Computed values

tetragonal LiBO$_2$ (P4$_1$2$_1$2) | r2SCAN | density ρ: 2.85 g/cm^3 | E$_{hull}$ (compound itself excluded from the hull): 17 meV/atom | atomisation energy per atom: 5.91 eV/atom [observed: LiBO2 (P21/c): density 2.18 g/cm³]